Computed values

hydroxylated rutile SnO₂(110) with 4.7 terminal OH and 4.7 bridging OH per nm², with NH₂ adsorbed, molecular adsorbate, areal density 0.78 nm⁻² / rev-vdW-DF2//r2SCAN+rVV10 (remark: not checked against measurements; depends on the slab's thickness; at best metastable, as a reacted form is lower in r2SCAN+rVV10) / E_slab+ads − E_slab − E_ads,free -0.47 eV